Q: What does PBEsol give for GaSbSeTe2 (Imm2)?
A: The mass per unit volume is 6.580 g/cm³, the average nearest-neighbor distance is 2.891 angstrom, the lattice parameter a is 4.131 angstrom, the lattice parameter b is 5.991 angstrom, the c is 21.44 angstrom and the ⟨d⟩ from the Ga site to its 6 NNs is 2.939 angstrom.

Task: estimate the r²SCAN result for antifluorite lithium sulfide.
Answer: mass per unit volume 1.656 g/cm³, average nearest-neighbor distance 2.464 angstrom, lattice parameter a 5.691 angstrom and ⟨d⟩ from the Li site to its 8 NNs 2.655 angstrom
When it is measured, the density is 1.66 g/cm³ (given as specific gravity) and a = 5.708 Å (antifluorite).

Task: estimate the PBEsol result for NbVC2 (R-3m).
Answer: mass per unit volume 7.021 g/cm³, average nearest-neighbor distance 2.129 angstrom, lattice parameter a 3.051 angstrom, c 14.77 angstrom and ⟨d⟩ from the V site to its 6 NNs 2.109 angstrom

Task: estimate the PBE result for CoPdCaP2 (I-4m2).
Answer: mass per unit volume 5.696 g/cm³, average nearest-neighbor distance 2.469 angstrom, lattice parameter a 4.010 angstrom, c 9.698 angstrom and ⟨d⟩ from the P site to its 5 NNs 2.361 angstrom

Task: estimate the PBE+D3(BJ) result for W4SSe7 (P3m1).
Answer: mass per unit volume 9.348 g/cm³, average nearest-neighbor distance 2.515 angstrom, lattice parameter a 3.264 angstrom, c 25.42 angstrom and ⟨d⟩ from the W site to its 6 NNs 2.520 angstrom

Q: What does PBEsol give for hexagonal close-packed tantalum?
A: The mass per unit volume is 16.59 g/cm³, the average nearest-neighbor distance is 2.867 angstrom, the lattice parameter a is 2.867 angstrom, the c is 5.090 angstrom and the minimum nearest-neighbour distance for Ta is 2.867 angstrom.
In experiments on Ta (Im-3m), the density is 16.4 g/cm³ (298 K).

Q: What does PBEsol give for Hg4S2SeTe (P3m1)?
A: The mass per unit volume is 7.798 g/cm³, the average nearest-neighbor distance is 2.595 angstrom, the lattice parameter a is 4.313 angstrom, the c is 14.18 angstrom and the ⟨d⟩ from the Hg site to its 4 NNs is 2.652 angstrom.

Task: estimate the PBE result for GaAlN2 (P3m1).
Answer: mass per unit volume 4.614 g/cm³, average nearest-neighbor distance 1.923 angstrom, lattice parameter a 3.174 angstrom, c 5.146 angstrom and ⟨d⟩ from the Ga site to its 4 NNs 1.960 angstrom

Q: What does PBE give for PbCaTe2 (P4/mmm)?
A: The mass per unit volume is 6.093 g/cm³, the average nearest-neighbor distance is 3.243 angstrom, the lattice parameter a is 4.594 angstrom, the c is 6.487 angstrom and the ⟨d⟩ from the Te site to its 6 NNs is 3.247 angstrom.

Q: What does PBEsol give for B2 AgZn?
A: The mass per unit volume is 9.508 g/cm³, the average nearest-neighbor distance is 2.699 angstrom, the lattice parameter a is 3.116 angstrom and the ⟨d⟩ from the Zn site to its 8 NNs is 2.699 angstrom.
In experiments on it, a = 3.162 Å (CsCl type (B2)).

Q: What does rev-vdW-DF2 give for Ti3WSe2Te6 (P3m1)?
A: The mass per unit volume is 6.846 g/cm³, the average nearest-neighbor distance is 2.722 angstrom, the lattice parameter a is 3.609 angstrom, the c is 26.91 angstrom and the ⟨d⟩ from the Ti site to its 6 NNs is 2.714 angstrom.

Task: estimate the PBE result for Al4NiRu (R-3m).
Answer: mass per unit volume 4.582 g/cm³, average nearest-neighbor distance 2.488 angstrom, lattice parameter a 4.069 angstrom, c 20.30 angstrom and ⟨d⟩ from the Al site to its 10 NNs 2.740 angstrom

Q: What does PBEsol give for PtPdGe2 (Pmn21)?
A: The mass per unit volume is 11.59 g/cm³, the average nearest-neighbor distance is 2.484 angstrom, the lattice parameter a is 3.656 angstrom, the lattice parameter b is 5.726 angstrom, the c is 6.118 angstrom and the ⟨d⟩ from the Pt site to its 10 NNs is 2.725 angstrom.

Task: estimate the PBE result for Ti4GeSi (P-6m2).
Answer: mass per unit volume 5.230 g/cm³, average nearest-neighbor distance 2.603 angstrom, lattice parameter a 4.473 angstrom, c 5.354 angstrom and mean distance between the Ti site and its first-shell neighbors 2.824 angstrom

Task: estimate the LDA result for TaSiC2 (P63mc).
Answer: mass per unit volume 8.104 g/cm³, average nearest-neighbor distance 1.942 angstrom, lattice parameter a 3.180 angstrom, c 10.90 angstrom and ⟨d⟩ from the Ta site to its 4 NNs 2.059 angstrom

Q: What does LDA give for NbSiC2 (Cm)?
A: The mass per unit volume is 5.411 g/cm³, the average nearest-neighbor distance is 1.925 angstrom, the lattice parameter a is 26.88 angstrom, the lattice parameter b is 3.125 angstrom, the c is 5.319 angstrom and the β angle of the conventional unit cell is 95.11 deg.

Q: What does PBE give for AgInO (P4/mmm)?
A: The mass per unit volume is 7.300 g/cm³, the average nearest-neighbor distance is 2.305 angstrom, the lattice parameter a is 3.495 angstrom, the c is 4.445 angstrom and the ⟨d⟩ from the Ag site to its 4 NNs is 2.471 angstrom.

Q: What does PBEsol give for Ru2PbCaO6 (I-42m)?
A: The mass per unit volume is 7.769 g/cm³, the average nearest-neighbor distance is 2.069 angstrom, the lattice parameter a is 5.441 angstrom, the c is 7.877 angstrom and the ⟨d⟩ from the Ca site to its 8 NNs is 2.553 angstrom.

Task: estimate the PBE result for dinickel silicide (Ni2Si) (Fm-3m).
Answer: mass per unit volume 6.419 g/cm³, average nearest-neighbor distance 2.303 angstrom, lattice parameter a 5.320 angstrom and ⟨d⟩ from the Ni site to its 4 NNs 2.303 angstrom
In experiments on Ni2Si (orthorhombic, Pnma), the density is 7.51 g/cm³ (calculated from X-ray lattice constants).

Task: estimate the PBEsol result for zirconium disulfide (ZrS2) (P21/c).
Answer: mass per unit volume 4.327 g/cm³, average nearest-neighbor distance 2.520 angstrom, lattice parameter a 6.045 angstrom, lattice parameter b 6.342 angstrom, c 6.303 angstrom and β angle of the conventional unit cell 99.31 deg
Measurements on ZrS2 (hexagonal, P-3m1) find a density of 3.82 g/cm³ (theoretical density).

Task: estimate the PBE result for hexagonal Ni2In (P63/mmc).
Answer: mass per unit volume 9.077 g/cm³, average nearest-neighbor distance 2.539 angstrom, lattice parameter a 4.320 angstrom, c 5.257 angstrom and mean distance between the Ni site and its first-shell neighbors 2.750 angstrom
Experiment gives Ni2In (P63/mmc) a = 4.179, c = 5.131 Å (ε, NiAs (B8) type, 33.3 at.% In).

Task: estimate the PBE result for Ba2SnTiO6 (Fm-3m) (+1% biaxial strain in the (001) plane).
Answer: mass per unit volume 6.393 g/cm³, average nearest-neighbor distance 2.191 angstrom, shortest Ti–neighbor distance in the first coordination shell 1.980 angstrom, d_max from Ti to its first coordination shell 2.017 angstrom and lattice strain perpendicular to the (001) planes -0.673 %

Q: What does PBE give for PdNi3 (Fm-3m)?
A: The mass per unit volume is 9.584 g/cm³, the average nearest-neighbor distance is 2.514 angstrom, the lattice parameter a is 5.807 angstrom and the ⟨d⟩ from the Pd site to its 8 NNs is 2.514 angstrom.

Q: What does PBEsol give for super-tetragonal bismuth ferrite (remark: not the ground state)?
A: The mass per unit volume is 7.927 g/cm³, the average nearest-neighbor distance is 1.980 angstrom, the lattice parameter a is 3.698 angstrom, the c is 4.792 angstrom and the ⟨d⟩ from the Fe site to its 6 NNs is 2.122 angstrom.
Experiment gives BiFeO3 (R3c) a density of 8.38 g/cm³ (bulk).